Simulation summary

Crystal  Symmetry  System  Theory  Result
Pt2AlSn2  P-4m2  -  DFT-PBEsol  E_form -0.39 eV per atom
Zn-Al compound ZnAl2  P-3m1, trigonal  -  DFT-r2SCAN  crystal density 4.27 g cm⁻³; energy above the convex hull of competing phases 18 meV atom⁻¹; cohesive energy of the solid 2.87 eV per atom; electronic DOS g(E_F) 0.40 per eV per atom
ordered Rb0.5K0.5Sn2  Imm2, orthorhombic  -  DFT-r2SCAN  crystal density 4.87 g cm⁻³; energy above the convex hull of competing phases 50 meV atom⁻¹; cohesive energy of the solid 2.66 eV per atom; electronic DOS g(E_F) 0.42 per eV per atom
NaCaLaF6  P3  -  DFT-r2SCAN  average volume per atom 13.3 Å³/atom
Li5S2Cl  R3m, rhombohedral  -  DFT-r2SCAN  average volume per atom 16.8 Å³/atom
Pt-Tl-Pb compound PtTlPb  F-43m, cubic  -  DFT-r2SCAN  total solar absorptance of a smooth, flat surface 28 %; −Re(ε)/Im(ε) at a wavelength of 633 nm 0.98; spectral reflectance at 633 nm 78 %; daylight transmittance at a film thickness of 10 nm 21 %; difference in reflectivity between polarization directions at a wavelength of 633 nm 0 points; median-to-maximum ratio of the plasma frequencies along the three principal axes 1
Lu-Ir-Pd compound Lu2IrPd  Fm-3m, cubic  -  DFT-r2SCAN  crystal density 14.07 g cm⁻³; energy above the convex hull of competing phases -36 meV atom⁻¹; cohesive energy of the solid 6.00 eV per atom; electronic DOS g(E_F) 0.41 per eV per atom
MgHgO2  R-3m  -  a calculation of effective masses (r2SCAN on HSE06's structure, without spin-orbit coupling)  averaged hole mass from the r2SCAN meta-GGA 2.11 m0; m*_DOS,e 1.96 m0; smallest principal value of the conduction-band effective mass tensor 0.37 m0; electron effective mass in the heaviest direction 1.29 m0; splitting between the lowest and next conduction bands at the conduction band minimum 3.15 eV; DOS effective mass m_d* for holes 4.60 m0
Zr3B4N  R-3m, rhombohedral  -  DFT-r2SCAN  crystal density 6.39 g cm⁻³; energy above the convex hull of competing phases 30 meV atom⁻¹; cohesive energy of the solid 7.08 eV per atom; electronic DOS g(E_F) 0.20 per eV per atom
potassium beryllium phosphide K4BeP2  R-3m, rhombohedral  -  r2SCAN+rVV10  calculated Kane energy at the minimum direct band gap 0.00 eV
CaMgAs2O7  C2, monoclinic  gap: G0W0  the Bethe-Salpeter equation (on r2SCAN's bands)  BSE binding energy of the lowest singlet exciton 0.842 eV; first bright exciton energy above S_1 0.000 meV; energy of the first non-dark singlet exciton relative to the lowest singlet 0.000 meV; total oscillator strength f_tot of the first bright exciton 0.59 per nm³; polarization-maximized oscillator strength of the lowest bright excitonic transition 1.8 per nm³; energy of the lowest singlet exciton relative to the lowest triplet 441.7 meV
lithium magnesium zirconium sulfide Li2MgZrS4  C2/m, monoclinic  -  DFT-r2SCAN  E_form -1.69 eV per atom